Simulation summary

Task: estimate the RPBE//rev-vdW-DF2 result for CH2CHCHCH2* → CH2CHCCH2* + H* on Rh(211).
Answer: activation barrier from the adsorbed reactant 1.15 eV and energy of the transition state relative to the gas-phase reactant -0.59 eV